Computed values

Crystal  Symmetry  System  Method  Remark  Dilatation ΔV/V [%]
SrNiSeO<sub>6</sub>  P312  under an applied pressure of 4 GPa  r²SCAN  -  -3.139
SrCaPt<sub>3</sub>Zn  R3m  under an applied pressure of 10 GPa  r²SCAN  -  -7.060
In2Ga2PAs3  P3m1  at 2 GPa  HSE  -  -2.828
hexagonal InFeO<sub>3</sub>  P6<sub>3</sub>/mmc  under an applied pressure of 3 GPa  r²SCAN  not the ground state  -1.548
ScAgO<sub>2</sub>  P6<sub>3</sub>/mmc  under an applied pressure of 16 GPa  r²SCAN  -  -9.428
stannite-type Cu<sub>2</sub>ZnSiTe<sub>4</sub>  -  under an applied pressure of 6 GPa  HSE  -  -8.659
MgCN<sub>2</sub>  P6<sub>3</sub>/mmc  under an applied pressure of 4.5 GPa  r²SCAN  -  -4.085
Ga<sub>2</sub>Al<sub>3</sub>P<sub>2</sub>Sb<sub>3</sub>  R3m  under an applied pressure of 3 GPa  HSE  -  -4.101
Ta<sub>5</sub>NbC<sub>4</sub>  P4/m  under an applied pressure of 6 GPa  r²SCAN  -  -1.958
As<sub>2</sub>Se<sub>3</sub>  P-3m1  under an applied pressure of 1 GPa  HSE06+D3  -  -3.051
Cd<sub>3</sub>Mg<sub>2</sub>SeTe<sub>4</sub>  I-4m2  under an applied pressure of 4 GPa  r²SCAN  -  -7.902
BaWAs3  C2/m  at 4.5 GPa  r²SCAN  -  -8.603
Ga<sub>4</sub>PAsSb<sub>2</sub>  R3m  under an applied pressure of 4.5 GPa  r²SCAN  -  -6.042
ZnHfN<sub>2</sub>  P3m1  under an applied pressure of 10 GPa  r²SCAN  -  -4.351
NbSnS<sub>2</sub>Se<sub>2</sub>  P-6m2  under an applied pressure of 1.5 GPa  r2SCAN+D3(BJ)  -  -3.445
Ga<sub>2</sub>AlAs<sub>3</sub>  P3m1  under an applied pressure of 4 GPa  r²SCAN  -  -4.723
Sn6Si3Ge  R3m  at 4.5 GPa  r²SCAN  -  -6.634
In<sub>2</sub>AlN<sub>3</sub>  P3m1  under an applied pressure of 15 GPa  r²SCAN  -  -7.759
MgZnO<sub>2</sub>  P4/mmm  under an applied pressure of 5 GPa  r²SCAN  -  -2.613
KMgBi  P4/nmm  under an applied pressure of 8 GPa  r²SCAN  -  -19.31
PtPdSi<sub>4</sub>  P4/mmm  under an applied pressure of 15 GPa  r²SCAN  -  -8.001
BiAlF<sub>6</sub>  R-3  under an applied pressure of 12 GPa  HSE  -  -26.51
Ta<sub>2</sub>CrIr  P4/mmm  under an applied pressure of 8 GPa  r²SCAN  -  -2.897
GeSi<sub>4</sub>  I-4m2  under an applied pressure of 1 GPa  HSE  -  -1.043